Within r2SCAN, SnAg2MgSe4 (P-42m) (-3% uniaxial strain along [001]) is found to have an avg. transverse strain ε_T of 1.267 %.

Within LDA, HgPtCl6 (C2/m) is found to have a formation enthalpy of -0.69 eV/atom.

SnGe3O4 (P1) was studied in r²SCAN+rVV10, where its mean atomic volume equals 16.4 Å³/atom.

TiHf2C3 (I4/mmm) was studied in PBEsol (remark: without LO-TO splitting), where its highest optical phonon frequency at Γ equals 703 1/cm.

Ca2SnF8 (C2/m) (+2.25% shear strain between [010] and [001]) was studied in SCAN+rVV10, where its E_strained − E_unstrained equals 0.323 meV/atom and its shearing stress equals 0.350 GPa.

Within PET-OMat-S (machine-learned potential), Ga7P4N3 (R3m) is found to have an incompressibility of 91 GPa.

GaPt2CaSr (Imm2) (-1% biaxial strain in the (010) plane) was studied in LDA, where its average DOS within approximately ±0.2 eV of the Fermi level equals 0.398 states/eV per atom.

Pb4SiGe3 (P3m1) (-1.5% biaxial strain in the (10-10) plane) was studied in PBEsol, where its mean atomic volume equals 30.4 Å³/atom.